Simulation summary

compound	case	method	remark	log10 of the equilibrium fractional coverage by the intact molecule at 250 °C, ignoring reactions
a-SiO2 with a surface OH coverage of 4.1 per nm²	bis(cyclopentadienyl)nickel adsorbed, lateral cell area 1.45 nm², under 10 Pa of gas	transition-state theory on optB88-vdW//r²SCAN+rVV10	not checked against measurements; one patch of a glass that a learned potential made; the slab has a lower form	-3.2